First-principles data

According to r2SCAN+rVV10, Ba2PI (R-3m) has an average volume per atom of 40.0 Å³/atom.